Computed values

## initially bare β-Si3N4(10-10), then modified (added HF: 0.8 per nm²), recoil ejection of H from the surface, one trajectory with 4.832 eV imparted along the outward normal to H lying 1.33 Å below the uppermost atom and held to the surface by 1 H-N bond, 1.32 nm² surface cell at 0 K
r2SCAN molecular dynamics results
magnetic moment within the H's atomic spheres (at 1.9 fs): 0.00 μB
magnetic moment within the H's atomic spheres (at 4.7 fs): 0.00 μB
magnetic moment within the H's atomic spheres (at 12.92 fs): 0.36 μB
magnetic moment within the H's atomic spheres (at 22.79 fs): 0.38 μB